harmonic transition-state theory on RPBE//rev-vdW-DF2 gives the reaction CHC* → CH* + C* on Ir(100) a log10 kf(200 °C) in s⁻¹ of -0.8, a log10 kf(300 °C) in s⁻¹ of 1.6, a log10 kf(400 °C) in s⁻¹ of 3.3 and a lg(k_rev/s⁻¹) at 300 °C, site-normalised, unit coverages of -3.8.
TASK predicts that a missing Ge atom close to the GeO2/Ge(001) heterointerface (5.1 Å into the Ge from interface 1, at a site bonded to 4 Ge) (remark: one site in one model; shallow levels aren't counted) has a stable charge state q for EF = EV (Ge) of 0.00 e and a defect charge state with the Fermi level at the Ge conduction band edge of -2 e.
rev-vdW-DF2 predicts that an ordered monolayer of the thiol C10H5F17S (R-SH → RS* + H*, R = 1H,1H,2H,2H-perfluorodecyl, H* on a surface anion) on bare rutile TiO2(110) (2.61 molecules per nm², 1 per cell) (remark: this kind of calculation missed its lab check; sensitive to the slab's thickness; such changes were mostly too negative) has a coating-induced work function change Δφ from the vacuum level shift under flat-band conditions of 0.23 eV.
RPBE//rev-vdW-DF2 predicts that the reaction Si3H8* + F* → SiH3SiH2SiH2* + HF* on Si-terminated IrSi(011) (axes b < a < c) precovered with 5.1 F per nm² (1.57 nm² cell) (remark: the barrier may be too high, as the path starts above the reactants' lowest state; the layer rearranges into a higher form than its reference, and a lower one may exist; only an estimate, as no saddle converged; the clean surface's value is doubtful; further bonds break past the saddle) has a change in transition-state energy from the clean surface, with both energies relative to the gas of 1.19 eV.
HSE06 on r²SCAN+rVV10 geometries gives AlN (wurtzite), Y content 33.3% of cation sites ((0001) film at +2% biaxial strain, one quasi-random Al32Y16N48 cell, lowest unconstrained path found for polarization reversal in 48 formula units) a theoretical VBM–CBM gap (at the transition state) of 3.47 eV.
PBEsol on HSE06 geometries gives Au on Ge's site in rutile GeO2 in P42/mnm (charge -1, spin 1, about D2h symmetry, nucleus: O with 3 Ge at 1.85 to 1.90 Å, 4.39 Å from the atom with the most spin, mean of 2 alike) an isotropic hyperfine parameter a for ¹⁷O of -18.0 MHz, an anisotropic ¹⁷O hyperfine coupling constant b (A∥ = a + 2b) of -1.20 MHz, an e²qQ/h for ¹⁷O of 7.55 MHz and a local spin population from Voronoi analysis of 0.017 electrons.
HSE06 on r²SCAN geometries gives an In atom (bonded to 6 O at 2.09 to 2.33 Å) in non-crystalline InGaZnO4 formed by cooling at 3 kelvin per picosecond (defect-free, quenched sample 6) (remark: such values missed their lab check, which had only other elements; a learned potential made the glass) a C_Q (e²qQ/h) of ¹¹⁵In of 230 MHz.
r2SCAN predicts that a free-standing 2.95 nm thick (001) film of NbAs in I41md (20 atomic layers, unlike faces with the top one Nb-terminated) (remark: magnetic here, unlike the bulk, perhaps spuriously) has a DOS at EF of 0.193 states/(eV atom).
harmonic transition-state theory on r²SCAN+rVV10//rev-vdW-DF2 gives the reaction SiHF2* → SiHF* + F* on Pt(111) (remark: the same calculation in rev-vdW-DF2 missed its lab check on barriers) a log10 kf(200 °C) in s⁻¹ of -5.1, a log10 kf(300 °C) in s⁻¹ of -2.0, a log10 kf(400 °C) in s⁻¹ of 0.2 and a lg(k_rev/s⁻¹) at 300 °C, site-normalised, unit coverages of 10.3.
r²SCAN-D4/SMD//B3LYP-D4 predicts that In–P bond cleavage in In(OH)2(H2O)-PH2 (a cluster model of InP) by OH⁻ in aqueous solution (1 further explicit water, etchant at 1 mol/L, hydrolysis) (remark: this method missed its lab check; the metal has fewer neighbors than in many solids, so may react far more easily than its film; the metal may hold too few waters; with so few waters the barrier may be far off; ωB97M-V's barriers on metals are below measured ones) has an activation free energy at 25 °C (largest rise from the reactants or any earlier minimum) of 103.9 kJ/mol and a log10 k (Eyring, per bond, k in s⁻¹, 25 °C, 1 M etchant) of -5.4.
PBEsol predicts that the band of the O-H stretch of hydrogen-bonded OH bonded to three Mg (the lower in wavenumber of 2 such; one mode per cell) at the reacting site after the step O-H* + Hf(NMe2)4 → O-Hf(NMe2)3* + HNMe2 on MgO(111) bearing 13.1 bridging OH per nm² (0.9 nm² cell) (remark: not checked against measurements; the product may have lower forms; rough, from few k-points) has an infrared intensity per cell, sum of the two in-plane polarizations of 520 km/mol.
HSE06 gives Ag at the Zr position (Ag_Zr) in antiferroelectric PbZrO3 (remark: less sure for a partly filled d or f shell; the host's gap is unsure) a trap level Et − Ev (2-/-) of 0.74 eV, a trap depth Ec − Et (2-/-) of 3.19 eV, a trap level Et − Ev (3-/2-) of 0.99 eV and a trap depth Ec − Et (3-/2-) of 2.94 eV.
DD-PBE0 + transition-state theory with r²SCAN prefactors predicts that oxygen vacancy in amorphous Ga–Zn–O (Ga:Zn = 1:5) (150-atom sample no. 6) (remark: a learned potential made the glass; not checked against measurements; corrected for the glass's own relaxation) has an activation energy for defect diffusion (charge +2, 100–400 °C) of 1.69 eV and a log10 D0 (cm²/s), q = +2, 100–400 °C of 0.9.
PBEsol on rescaled r²SCAN geometries gives a freestanding 3 nm thick membrane with (010) surface orientation, made of NiSi in #62 (18 atomic layers, with 3.5 N atoms/nm² adsorbed in an ordered layer on the top face, 300 K, current along [100]) (remark: not checked against measurements) a Sharvin conductance per unit width with EF shifted by -0.2 eV of 18.8 G₀/nm, a Sharvin conductance per unit width with EF shifted by -0.1 eV of 19.0 G₀/nm, a Sharvin conductance per unit width with EF shifted by +0.1 eV of 21.5 G₀/nm and a Sharvin conductance per unit width with EF shifted by +0.2 eV of 22.5 G₀/nm.
r²SCAN+rVV10 gives an O atom (bonded to C and Si) of intact adsorbed (3-aminopropyl)triethoxysilane on pristine Mo(110) (coverage 0.65 per nm²) an oxygen–carbon bond length of 1.42 Å, an oxygen–silicon bond length of 1.66 Å and a Δz above the uppermost heavy atom of the adsorbate-free surface of 4.4 Å.
r²SCAN+rVV10 with PBEsol's Born charges and ε∞ gives the 8-formula-unit rutile TiO2 cell containing 1 Zn in place of Ti and 1 more in interstitial positions (lowest arrangement found, stress-free, space group P1, the ideal rutile cell's axes a ≤ b, single domain at 0 K and fixed strain) (remark: this method missed its lab check; functionals give different forms of the rutile cell; a very soft mode makes the permittivity uncertain along one axis; functionals disagree over twofold along one direction; functionals disagree on whether it's polar; the cell is polar, so this may be a frozen ferroelectric's response; undoped rutile TiO2 comes out much too soft) a directionally averaged static relative permittivity εr of 128, a static dielectric constant along a of 157, a static εr along b of 105 and a static k value in the c direction of 122.
r²SCAN with a full core hole predicts that an O atom (neighbours Ga at 1.79 Å (which has 4 O), Ga at 1.84 Å (5 O), Ga at 2.08 Å (6 O)) in amorphous phase of In-Ga-Zn-O with 1:4:1 cation stoichiometry (defect-free, quenched sample 1, 1 eV broadening, energy scale calibrated to ZnO's measured peak) (remark: such values missed their lab check; a learned potential made the glass) has an onset energy of the oxygen K-edge NEXAFS spectrum at the 0.25 Mb level of 532.67 eV, a center of gravity of the O K-edge absorption from 528 to 548 eV of 539.00 eV, an E_peak (O K-edge XAS, peak 1 of 2) of 534.7 eV and an energy of the 2nd of 2 peaks in the O K-edge XANES of 539.0 eV.
r²SCAN ΔSCF on r²SCAN+rVV10 geometries predicts that a C atom (in C3H9Si; bonded to 3 H and Si; one of 2 alike) of reacted SiMe3(OMe) (split into C3H9Si (on Si and Ti) and CH3O (on Ti)) on clean (001)-oriented C54 TiSi2 surface (coverage 0.64 per nm²) (remark: not checked against measurements; the thin slab distorts; the surface is metastable, as it has a lower form; other products may be lower) has a core-level C 1s binding-energy shift (relative to C bonded to 3 H and Si in gaseous SiMe3(OMe), after adding the adsorbate-free surface's work function) of -1.83 eV, an initial-state part of the C 1s shift (relative to C bonded to 3 H and Si in gaseous SiMe3(OMe), after adding the adsorbate-free surface's work function) of 0.31 eV and a final-state (screening) part of the C 1s shift (relative to C bonded to 3 H and Si in gaseous SiMe3(OMe), after adding the adsorbate-free surface's work function) of -2.14 eV.
rev-vdW-DF2 on r²SCAN+rVV10 geometries gives the reaction W-O + H2O → W-OH + H-O of one molecule with one W-O bond in amorphous WO3 (at one 1.84 Å bond picked for a low product, with the attacked W bonded to 4 O, and the leaving O to 2 W at an angle of 122° to the bond) (remark: barely checked against measurements; a learned potential made the glass; other bonds change too; its cells are open ones, with large voids; probably about 0.2 eV too low, to judge by coupled cluster on molecules; the search is unsure in glasses with a metal) a ΔE‡ (relative to the separated gas molecule and glass) of -0.01 eV and a barrier height from the molecule's lowest-energy configuration adjacent to the bond of 0.50 eV.
RPBE//rev-vdW-DF2 predicts that the reaction SiH3N(CH3)2* → SiH2N(CH3)2* + H* on Si-terminated PtSi(011) (axes b < a < c) precovered with 3.8 CH2CHCH2 per nm² (1.58 nm² cell) (remark: any barrier to entering the layer is left out) has an apparent activation barrier, referenced to the gas-phase reactant of 1.60 eV.
HSE06 at r²SCAN's lattice predicts that P on N's site next to a vacancy of Ga in wurtzite GaN in P63mc (charge -3, Cs symmetry, local vibrational mode: the highest of 3, in a phonon gap) (remark: its lab check passed, but had no case like this) has a wave number within the harmonic approximation of 430 cm^-1.
PBE0-D3(BJ)/SMD//B3LYP-D4 predicts that HCl-induced Hf–O bond scission in Hf(OH)3-OSi(OH)3 (a cluster representing hafnium silicate) in water (3 further explicit waters, etchant at 1 mol/L, its parts already together, a path on which the metal first binds the new group) (remark: this method missed its lab check; the change with temperature is unreliable; the metal has fewer neighbors than in many solids, so may react far more easily than its film; the metal may hold too few waters; ωB97M-V's barriers on metals are below measured ones; forms with a further bridge, which can be much lower, were left out) has a log₁₀(k_TST/s⁻¹) per bond (80 °C, [preassociated etchant] = 1 M) of 1.9.
r²SCAN+rVV10 predicts that atomic N adsorbed on Ge(100)-(2×1), with one SH and one H on each dimer, and every SH on the same side of the row (coverage 0.78 per nm²) (remark: at best metastable, as a reacted form is lower in r2SCAN+rVV10; a bond of the surface opens) has a surface distortion energy of 0.97 eV, an interaction energy of the strained adsorbate and surface in the distortion/interaction analysis of -4.31 eV, a non-local van der Waals contribution to the adsorption energy of -0.10 eV, a change in zero-point vibrational energy on adsorption of 0.08 eV and a maximum harmonic frequency of the adsorbate of 831 cm^-1.
PBEsol on HSE06 geometries predicts that Al on Si's site in ZrSiO4 in I41/amd (charge 0, spin 1/2, about Cs symmetry, nucleus: Zr with 8 O at 2.10 to 2.36 Å, 2.36 Å from the atom with the most spin) (remark: a lower, rearranged state exists; the isotropic part lacks core polarization) has a Zr-91 spin-dipolar hyperfine constant A_dip (A∥ = A_iso + 2A_dip) of 0.30 MHz.
r2SCAN gives the 48 Ga atoms in amorphous In-Ga-O with In:Ga = 1:2 (defect-free, quenched sample 5) (remark: not checked against measurements; a learned potential made the glass) an atom-to-atom spread (1σ) of the initial-state Ga 1s shift of 0.21 eV, a minimum initial-state Ga 1s binding energy shift relative to the mean of -0.38 eV and a highest initial-state Ga 1s binding energy minus the mean for the same atoms of 0.40 eV.
PBEsol on HSE06 geometries gives a Sc–Nb defect pair (Sc_Zr–Nb_Zr) in baddeleyite (ZrO2) (charge +1, spin 1/2, about C1 symmetry, nucleus: Zr with 7 O at 2.04 to 2.27 Å, 2.18 Å from the atom with the most spin) (remark: a lower, rearranged state exists) a local spin population from Voronoi analysis of -0.011 electrons.
RPBE predicts that Pd at the Σ5 (001) twist grain boundary in fcc Cu (one solute atom per 0.64 nm²) (remark: only its sign in r2SCAN was checked against measurements) has a change in Griffith work of interfacial separation per solute atom (Rice-Wang, negative if embrittling), solute at the energetically preferred site on either fracture surface of 0.16 eV.
HSE06 on r²SCAN geometries gives a Zn atom (bonded to 3 O; 3.12 Å from the defect) at interstitial H (charge +1; as a hydroxyl; nearest metals Ga at 2.5 Å, Zn at 2.6 Å, In at 3.0 Å, Zn at 3.0 Å and Zn at 3.1 Å) in amorphous phase of In-Ga-Zn-O with 1:3:6 cation stoichiometry (remark: such values missed their lab check; a learned potential made the glass) a zinc-67 quadrupolar coupling C_Q of 60.9 MHz.
r2SCAN gives an H atom (neighbours Zn at 1.69 Å (which has 4 O), Zn at 1.71 Å (3 O), Zn at 2.15 Å (4 O); nearest O at 2.67 and 2.73 Å) at an O vacancy holding one H (charge +1; as H on metal; the missing O was bonded to 1 In and 3 Zn; nearest metals Zn at 1.7 Å, Zn at 2.0 Å, Zn at 2.3 Å, In at 2.8 Å and In at 3.1 Å) in amorphous In-Zn-O with In:Zn = 1:2 (remark: such values missed their lab check, which had only other elements; a learned potential made the glass; includes a lasting rearrangement of the glass; the sign means little, as η is near 1) a ²H quadrupole coupling C_Q (eQV_zz/h) of -0.043 MHz and a quadrupolar asymmetry of 0.94.
rev-vdW-DF2 predicts that the reaction HI* → H* + I* on Ni-terminated δ-Ni2Si(100) (axes b < a < c) precovered with 6.7 I per nm² (1.05 nm² cell) (remark: this method missed its lab check on clean surfaces' barriers; the barrier may be too high, as the path starts above the reactants' lowest state; any barrier to entering the layer is left out; the saddle is mainly another motion than the bond's breaking) has an apparent activation barrier, referenced to the gas-phase reactant of -0.31 eV.
r2SCAN gives an In atom (bonded to 6 O; to 5 O without the defect; 2.35 Å from the defect) at an O vacancy (charge +2; the missing O was bonded to 1 In and 2 Ga; nearest metals Ga at 1.7 Å, In at 2.3 Å, Ga at 2.9 Å, Ga at 3.0 Å and In at 3.5 Å) in amorphous phase of In-Ga-Zn-O with 3:2:1 cation stoichiometry (remark: such values missed their lab check, which had only other elements; a learned potential made the glass) a C_Q (e²qQ/h) of ¹¹⁵In of -140 MHz and a quadrupolar asymmetry of 0.54.
r²SCAN-D4//ωB97X-D3(BJ) gives the reactant-side complex of gas-phase oxygen transfer Ru(CH2CHCHCH2)(CO)2 + N2O → RuO(CH2CHCHCH2)(CO)2 + N2 (singlet) (remark: not checked against measurements) a ΔH(298 K) relative to separated reactants of -26.5 kJ/mol.